First-principles data

amorphous InGaZnO₄ with a low mass density of 4.75 g cm⁻³, O atom (bonded to 2 In and 1 Ga at 1.89 to 2.04 Å), defect-free, melt-quenched sample 8 by HSE06 on r2SCAN geometries (remark: such values missed their lab check; a learned potential made the glass) -> ¹⁷O C_Q 4.78 MHz
SiHCl₃/hydroxylated α-Al₂O₃(0001), bridging OH density 15.3 nm⁻², 0.73 intact molecules per nm² by ωB97M-V//r2SCAN+rVV10 (remark: not checked against measurements) -> adsorption energy, negative when adsorption is favourable -0.52 eV